DFT-HSE06 gives HgIn2Te3Se [P212121] a calculated minimum vertical gap between the valence and conduction bands of 0.90 eV. DFT-r2SCAN predicts that Sr₃Ga₂P₄ [C2/c] has a magnetic moment of 0.00 μB/atom. DFT-r2SCAN gives CaPt₂AuB [P4/nmm] an elastic shear modulus of 53 GPa and a Young modulus of 143 GPa. r2SCAN+rVV10 predicts that the (051) surface of Au₂Zn₃ [Fdd2] has a specific surface energy of 1.11 J/m2. DFT-r2SCAN gives Ni₁₂O₁₃ [R3̄] a largest local moment of 1.54 Bohr magnetons, a saturation magnetization of 0.00 T, a magnitude of the spin polarisation of the Fermi-level density of states of 0.00 % and a magnetic energy difference ΔE = E_other − E_FM (lowest-energy other order) of -93 meV per magnetic atom. DFT-r2SCAN gives the (110) surface of ZnSi₂PN₅ [Cm] (remark: may be polar) a specific surface energy of 2.10 J/m2. DFT-r2SCAN predicts that U₂Fe₃Co [R3̄m] has a crystallographic density D_x of 13.14 g/cm3, an energy relative to competing phases of 113 meV/atom, a cohesive energy of 4.92 eV atom⁻¹ and an electronic density of states at the Fermi level N(E_F) of 1.28 per eV per atom. Boltzmann equation in r2SCAN, with Sr's mass set to 137.3 gives SrB2C8 [C2/c] (temperature: 300, mass of: Sr, mass: 137.3) a relative coherence contribution to the lattice thermal conductivity at 300 K (BTE, r2SCAN, one element's mass changed) of 2.38 %, a Γ_4ph/Γ_total of heat-carrying phonons at 300 K (r2SCAN, BTE, mass of one element changed) of 6.2 %, a phonon MFP at 50% κ_L accumulation at 300 K from the r2SCAN BTE with the atomic mass of one element modified of 40.1 nm, a r2SCAN phonon thermal conductivity in the a direction at 300 K from Boltzmann transport theory with one element's mass artificially altered of 65.95 W/(m K), a phonon thermal conductivity along the b axis at T = 300 K from r²SCAN Boltzmann transport calculations with the mass of one atomic species modified of 84.54 W/(m K) and a phonon thermal conductivity in the c direction at 300 K from the BTE with r2SCAN force constants and one element assigned a different mass of 19.45 W/(m K). r2SCAN+rVV10, harmonic predicts that Be4GeTe5 [P3m1] has a lowest optical phonon frequency ω_opt(Γ) in r2SCAN (< 0 if imaginary) of 23 cm^-1, a r2SCAN frequency of the highest-lying Γ phonon before the LO-TO correction of 493 cm^-1, a r2SCAN frequency of the softest cell-doubling mode (imaginary shown as negative) of 13 cm^-1, a max. imag. phonon freq. (r2SCAN, listed as negative, 0 if none) of 0 cm^-1, a highest r2SCAN phonon frequency of 523 cm^-1 and a r²SCAN mean phonon frequency of 242 cm^-1. DFT-r2SCAN predicts that the (201) surface of GeSi₅As₄ [C2/m] has a specific surface energy of 0.27 J/m2. r2SCAN+U gives Lu₅Mo₂O₁₂ [C2] a formation energy from the elements of -3.31 eV atom⁻¹. DFT-r2SCAN predicts that TaO₂Br [Im3̄] has a crystallographic density D_x of 5.69 g/cm3, an energy relative to competing phases of 44 meV/atom and a cohesive energy of 6.21 eV atom⁻¹. DFT-r2SCAN gives SrTa4O8 [Cm] a width of the photon-energy range with indefinite permittivity of 0.16 eV, a chroma C* of 9, a CIELAB lightness of 46, a CIE a* of 2, a yellowness (b*) of -9 and a lowest principal plasma energy of 1.29 eV. DFT-HSE06 gives Li₃LaTi₂Ta₂O₁₂ [Pn3̄] a formation energy from the elements of -2.98 eV atom⁻¹. Meep, on r2SCAN with the gap of HSE06 gives Ba₂Fe₄OS₅ [P2₁] (gap: HSE06, wavelength: 193, period: 100, width: 30, height: 135) a WGP extinction ratio at 193 nm of 44.5 dB and a wire grid polarizer transmission (193 nm) of 32 %. DFT-r2SCAN predicts that the (023) surface of BaPd₃Sb₄ [Cmcm] has a specific surface energy of 0.43 J/m2.